DFT results

At the r2SCAN with semicore states level, an O atom (bonded to 2 In and 1 Ga at 1.84 to 2.10 Å) in amorphous InGaZnO4 with a low mass density of 5.53 g cm⁻³ (quenched, defect-free, sample ID 3) (remark: such values missed their lab check; a learned potential made the glass) shows a ¹⁷O quadrupolar coupling constant C_Q of 6.01 MHz.